Calculated properties

When a (100) slab of strontium aluminum telluride (SrAl2Te4) (about 12 Å thick (on the ordered crystal's own axes), with Se for the outermost Te) is calculated with HSE, the calculated minimum direct band gap is 2.681 eV.
When the monoclinic GeSi2O6 (001) surface (space group C2/c) (9.0 Å film) is calculated with HSE, the calculated minimum direct band gap is 4.146 eV.
When the trigonal ordered Rb0.5K2.5As (11-20) surface (space group P3m1) (11.5 Å film) is calculated with HSE, the calculated minimum direct band gap is 0.442 eV.
When the trigonal CsNaPH (11-20) surface (space group P3m1) (5.1 Å film) is calculated with HISS, the calculated minimum direct band gap is 1.163 eV.
We ran HISS on the (101) surface of Li2O (space group P42/mnm) (12.4 Å film) and found that its calculated minimum direct band gap is 4.714 eV.
When the (110) surface of NaTl2AlF6 (space group Fm-3m) (8.8 Å film) is calculated with DFT-LDA, the calculated minimum direct band gap is 3.991 eV.
When monoclinic thallium palladium mercury chloride (Tl2PdHgCl6) (space group C2/m) is calculated with HSE, the calculated minimum direct band gap is 3.089 eV.
We ran HSE on the tetragonal ordered AlP0.4Sb0.6 (100) surface (space group I-4m2) (8.3 Å film) and found that its calculated minimum direct band gap is 1.488 eV.
When the (110) face of triclinic lutetium hafnium oxide (Lu4Hf3O12) (space group P-1) (7.8 Å film) is calculated with HSE12s, the calculated minimum direct band gap is 5.417 eV.
We ran TM on monoclinic barium bismuth oxyborate (space group C2/m) and found that its calculated minimum direct band gap is 3.461 eV.
When the orthorhombic In3AsSSe2 (100) surface (space group Pmn21) (4.1 Å film) is calculated with HISS, the calculated minimum direct band gap is 3.148 eV.
When the tetragonal AgHg2BSe4 (100) surface (space group I-4) (11.5 Å film) is calculated with r²SCAN, the calculated minimum direct band gap is 0.966 eV.
When the rock-salt sodium hydride (001) surface (7.2 Å film) is calculated with r²SCAN, the calculated minimum direct band gap is 4.849 eV.
We ran r²SCAN+SOC on tetragonal ordered Cd0.25Hg0.5Zn0.25S (space group I-42m) and found that its calculated minimum direct band gap is 0.745 eV.
We ran HSE12s+SOC on a (001) film of Lu2ZrO5 (about 11 Å thick (on the ordered crystal's own axes), with Sc for the outermost Lu) and found that its calculated minimum direct band gap is 5.277 eV.
We ran HSE06+D3 on a 2D slab of monoclinic ordered BiSbS1.5Te1.5 (space group P2/m) (3 layers) and found that its calculated minimum direct band gap is 0.525 eV.
We ran r²SCAN+rVV10+SOC on the (11-20) surface of Ca4N2BrI (space group R-3m) (5.6 Å film) and found that its calculated minimum direct band gap is 0.915 eV.
When the (100) face of tetragonal zinc indium tin antimonide (ZnIn2SnSb4) (space group I-42m) (6.4 Å film) is calculated with GGA-PBEsol (remark: doubtful: the gap is so narrow that the bands may be crossed or inverted), the calculated minimum direct band gap is 0.183 eV.
We ran HSE on the (010) face of monoclinic barium thorium copper selenide (Ba2ThCu2Se5) (space group C2/m) (4.2 Å film) and found that its calculated minimum direct band gap is 2.688 eV.
We ran HSEsol on the (100) face of monoclinic indium aluminum arsenide (InAl5As6) (space group C2) (6.1 Å film) and found that its calculated minimum direct band gap is 1.079 eV.
When the rhombohedral ordered Ca2NCl0.5I0.5 (11-20) surface (space group R-3m) (3.7 Å film) is calculated with HSE, the calculated minimum direct band gap is 1.944 eV.
When tetragonal gold gallium selenide (AuGaSe2) (space group I-42m) is calculated with HISS, the calculated minimum direct band gap is 2.516 eV and the directionally averaged hole effective mass (harmonic mean) is 0.544 m0.
We ran HISS on the orthorhombic PtGeTe (010) surface (space group Pca21) (6.3 Å film) and found that its calculated minimum direct band gap is 1.279 eV.
When the (010) surface of AuGaS2 (space group Cc) (8.4 Å film) is calculated with EV93, the calculated minimum direct band gap is 2.095 eV.